DFT results

| Compound | Space group | Functional | Result |
|---|---|---|---|
| PdMnSc2 | P4/mmm | r2SCAN | spontaneous magnetization 0.52 T; spin polarization P at the Fermi energy -20 % |
| FeV2O6 | P-1 | r2SCAN+U | mean Bader basin volume V_Bader of Fe 8.8 Å³; mean Bader basin volume V_Bader of V 6.9 Å³; mean Bader basin volume V_Bader of O 13.1 Å³ |
| Ag2TlCsBr4 | I222 | r2SCAN+rVV10 | electron effective mass along c 1.2 m0; electron m* (∥ b) 1.2 m0; effective mass of electrons along the crystallographic a axis 1.5 m0 |
| B2 AlPd | Pm-3m | r2SCAN | R at λ = 450 nm 27 %; R at λ = 550 nm 48 %; R at λ = 633 nm 90 %; R at λ = 650 nm 92 % |
| La6Si2Sb | Immm | r2SCAN | mean Bader basin volume V_Bader of La 29.4 Å³; mean Bader basin volume V_Bader of Si 28.6 Å³; mean Bader basin volume V_Bader of Sb 43.7 Å³ |
| InNb2Hf2 | I4/mmm | r2SCAN | shear elastic modulus 51.4 GPa; modulus of elasticity in tension 136 GPa; Poisson's ratio σ 0.32; density 10.8 g cm⁻³; K 126 GPa; A^U 0.33 |
| CeMn2UO8 | I-4 | r2SCAN+U shifted to the HSE06 gap | refractive index perpendicular to the c axis at 589 nm 3.28; index of refraction along c at a wavelength of 589 nm 2.75 |
| ordered Zr0.5Ti1.5Ru | P4/mmm | r2SCAN | B0 160 GPa |